Calculated properties

Crystal  Symmetry  System  Method  Result
cubic C4H12Br4FeP  F-43m, no. 216  (001)-plane biaxial strain: +2%, cell clamped out of plane  r2SCAN+D3(BJ)  mean distance to the closest neighbouring atom 1.408 Å; distance from carbon to the closest atom in its first coordination shell 1.090 Å; longest C bond length in the first coordination shell 1.090 Å
In3Se2S  P3m1  at 6 GPa  HSE06+D3  relative volume change -14.28 %
tetragonal ILa2O4Yb  P4/mmm, no. 123  biaxially strained by +2% in the (001) plane  PET-OMat-S (machine-learned potential)  strain energy per atom 8.769 meV atom⁻¹; avg. in-plane stress (+ = tension) 3.467 GPa
cubic Ca3O4Sr  Pm-3m, no. 221  -  RPA@r2SCAN  E_form -3.15 eV/atom
Ba2Bi2O5  P21/c  at 4.5 GPa  SevenNet-l3i5 (machine-learned potential)  volume per atom 17.9 A^3/atom
Ga2BP2As  I-4m2  -  r²SCAN  hole eff. mass (directional harmonic avg.) 0.216 m_0; VRH shear modulus G 67.39 GPa; polycrystalline Young's modulus (Hill) 165.1 GPa; C11 195.1 GPa; C12 34.14 GPa
orthorhombic Cr5Nb6Ni  Immm, no. 71  -  GGA-PBEsol  mean density of states in a window of roughly ±0.4 eV centred on EF 0.945 states/eV per atom
hexagonal GaLaRh  P-62m, no. 189  -  BEEF-vdW  E_form -0.82 eV/atom
monoclinic Co2Fe3Ni6Pd  Pm, no. 6  -  EAM (force field)  wavenumber of the lowest-lying optical phonon at the Brillouin zone centre (negative if imaginary) 65.78 cm^-1
orthorhombic Au2GeSe3  Cmc21, no. 36  -  HSE06+D3(BJ)  calculated band gap 1.53 eV
trigonal CoCu2  P-3m1, no. 164  biaxially strained by -3% in the (0001) plane  GGA-PBEsol  calculated band gap 0.00 eV
orthorhombic AlNi4Pt3  Pmm2, no. 25  -  AM05  mean density of states in a window of roughly ±0.2 eV centred on EF 1.323 states/eV per atom; spin polarization near EF -59.28 %; largest single-site spin moment (m_max) 0.703 μ_B